The (01$\bar{1}$2) facet of Ba$_{4}$Mn$_{3}$TiO$_{12}$ [R$\bar{3}$m] (on: anion) was studied in r2SCAN, where its adsorption energy of CH3 on an anion equals 0.31 eV.
Within r²SCAN+rVV10, CeBi3Se6 [P21/m] (remark: the magnetic order is undecided) is found to have a net magnetic moment of 0.0 μB per atom.